Within harmonic phonons in HSE06 (as a correction to r2SCAN's), PbZrO4 [No. 88] is found to have a highest Γ-point phonon frequency without LO-TO splitting (HSE06) of 684 cm-1, a HSE06 most negative phonon frequency (0 if no imaginary modes) of -25 cm-1, a wavenumber of the lowest-lying q = 0 optical phonon at the HSE06 level (negative for an unstable mode) of 35 cm-1, a lowest phonon frequency at cell-doubling wavevectors (HSE06, negative if imaginary) of -25 cm-1 and a maximum phonon frequency (HSE06) of 707 cm-1.